DFT results

At the r2SCAN meta-GGA level, ZrPd7 (Fm-3m, No. 225) shows a number of electrons in occupied 4d states per Zr atom of 2.7, a Zr 4d-band center vs. E_F (occupied states) of -3.46 eV, a number of electrons in occupied 4d states per Pd atom of 9.3 and a Pd 4d-band center vs. E_F (occupied states) of -2.75 eV. At the r2SCAN meta-GGA level, MnPtZn4 (Cmmm) shows a number of electrons in occupied 3d states per Mn atom of 5.7, a Mn 3d-band center vs. E_F (occupied states) of -3.36 eV, a number of electrons in occupied 5d states per Pt atom of 9.3, a Pt 5d-band center vs. E_F (occupied states) of -3.88 eV, a number of electrons in occupied 3d states per Zn atom of 10 and a Zn 3d-band center vs. E_F (occupied states) of -7.91 eV. At the r2SCAN meta-GGA level, LaZn2GaGe (Imm2) shows a number of electrons in occupied 4p states per Ge atom of 3.2 and a Ge 4p-band center vs. E_F (occupied states) of -3.36 eV. According to r²SCAN+U, CaCo(SeO4)2 (R-3, No. 148) has a number of electrons in occupied 3d states per Co atom of 7.2, a centre of gravity of the occupied Co 3d states with respect to the top of the valence band of -2.18 eV, a number of electrons in occupied 4p states per Se atom of 1.4, a centre of gravity of the occupied Se 4p states with respect to the top of the valence band of -6.14 eV, a number of electrons in occupied 2p states per O atom of 4.9 and a centre of gravity of the occupied O 2p states with respect to the top of the valence band of -3.07 eV. At the r2SCAN meta-GGA level, BaRhIrGe2 (I-4m2, No. 119) shows a number of electrons in occupied 4s states per Ge atom of 1.6, a Ge 4s-band center vs. E_F (occupied states) of -9.02 eV, a number of electrons in occupied 4p states per Ge atom of 3.0 and a Ge 4p-band center vs. E_F (occupied states) of -3.47 eV. According to r2SCAN meta-GGA, K2Zn2Be2Si3O11 (Imma, No. 74) has a number of electrons in occupied 3p states per K atom of 6.0, a centre of gravity of the occupied K 3p states with respect to the top of the valence band of -11.37 eV, a number of electrons in occupied 3d states per Zn atom of 9.9, a centre of gravity of the occupied Zn 3d states with respect to the top of the valence band of -4.27 eV, a number of electrons in occupied 3p states per Si atom of 0.9 and a centre of gravity of the occupied Si 3p states with respect to the top of the valence band of -4.26 eV. According to r2SCAN meta-GGA, Ni5ZnTe (P4/mmm, No. 123) has a number of electrons in occupied 3d states per Ni atom of 9.0, a Ni 3d-band center vs. E_F (occupied states) of -1.77 eV, a number of electrons in occupied 3d states per Zn atom of 10, a Zn 3d-band center vs. E_F (occupied states) of -7.14 eV, a number of electrons in occupied 5s states per Te atom of 1.7 and a Te 5s-band center vs. E_F (occupied states) of -13.12 eV. According to r2SCAN meta-GGA, Sc4Ru2GaSn (R-3m, No. 166) has a number of electrons in occupied 3d states per Sc atom of 1.9, a Sc 3d-band center vs. E_F (occupied states) of -2.09 eV, a number of electrons in occupied 4d states per Ru atom of 7.5, a Ru 4d-band center vs. E_F (occupied states) of -2.12 eV, a number of electrons in occupied 4s states per Ga atom of 1.2 and a Ga 4s-band center vs. E_F (occupied states) of -6.95 eV.